DFT results

With HSE06 hybrid DFT, we obtain for O vacancy with added N near the amorphous Al2O3/amorphous InGaZnO4 interface (0.7 Å into the amorphous InGaZnO4 from interface 2) (remark: one site in one model) a net spin moment (charge state +3) of 2 μB, a length of the N atom's shortest bond, to O (charge state +3) of 1.231 Å, an intrinsic atomic orbital (IAO) charge of the N atom (charge state +3) of -0.10 e and a largest Hirshfeld spin of one atom, on N (charge state +3) of 0.97 μB.

With HSE06 hybrid DFT, we obtain for oxygen vacancy near the Si2N2O/Si(001) interface (2.8 Å into the amorphous Si2N2O from interface 2, at a site bonded to 2 Si) (remark: one site in one model) a net spin moment (charge state 0) of 0.00 μB and a shortest distance across the vacancy, Si-Si (charge state 0) of 2.59 Å.